Calculated properties

rhombohedral Ge4P5N3 in R3
functional: r2SCAN meta-GGA
remark: doubtful
average nearest-neighbor distance for nitrogen atoms: 1.700 Å
average nearest-neighbor distance for phosphorus atoms: 1.853 Å